Simulation summary

We ran transition-state theory on r²SCAN on r²SCAN+rVV10 geometries on one Ar atom in normal-density amorphous SiO₂ generated by bond switching (remark: the same calculation in r2SCAN+rVV10 missed its lab check on average over such films; the glass is a bond-switching model; uncertain by an order of magnitude or more; this model of silica is too open, and so too permeable) and found that its log10 permeability in mol/(m s Pa) at 25 °C (dilute-gas limit, median of 5 cells) is -34.4, its log10 permeability in mol/(m s Pa) at 200 °C (dilute-gas limit, median of 5 cells) is -26.9, its log10 permeability in mol/(m s Pa) at 400 °C (dilute-gas limit, median of 5 cells) is -23.1 and its log10 permeability in mol/(m s Pa) at 900 °C (dilute-gas limit, median of 5 cells) is -19.3.